{"formula": "single missing O atom in a stack of amorphous HfO2 between two TiN(111) electrodes with 5.2 further O atoms per nm²", "case": "1.6 angstrom from the electrode's outer atomic plane at interface no. 2, bonding partners 3 Hf and 3 Ti, 8.6×10¹³ per square centimetre", "xc": "r2SCAN", "remark": "one site in one model", "change in the electrode's Bader electron count caused by the defect": 0.59, "smallest Ti-Ti separation across the vacancy [angstrom]": 2.95}
{"formula": "fluorine substituted for oxygen in a stack of orthorhombic Hf0.5Zr0.5O2 sandwiched between tungsten (001) electrodes", "case": "2.1 angstrom from the electrode's outer atomic plane at interface no. 1, bonding partners 2 Hf and 1 W, 7.5×10¹³ per square centimetre", "xc": "LAK", "remark": "one site in one model", "change in the electrode's Bader electron count caused by the defect": 0.31, "charge state of the F atom by Bader charge partitioning [e]": -0.84}
{"formula": "interstitial F in a stack of orthorhombic Hf0.5Zr0.5O2 between TiN(111) electrodes with 5.6 more O per nm²", "case": "7.9 Å from the electrode's outer plane at interface 1, in the orthorhombic Hf0.5Zr0.5O2, 6.3×10¹³ per cm²", "xc": "r2SCAN", "remark": "one site in one model", "change in the electrode's Bader electron count caused by the defect": -0.36, "charge state of the F atom by Bader charge partitioning [e]": -0.80, "nearest-neighbor distance of the F atom, to Hf [angstrom]": 2.17}
{"formula": "O vacancy in a stack of monoclinic ZrO2(010) sandwiched between TiN(001) electrodes", "case": "2.0 angstrom from the electrode's outer atomic plane at interface no. 1, bonding partners 1 Ti and 2 Zr, 9.2×10¹³ per square centimetre", "xc": "r2SCAN", "remark": "one site in one model", "change in the electrode's Bader electron count caused by the defect": 0.41, "shortest interatomic distance across the vacancy (Zr–Ti) [angstrom]": 2.96}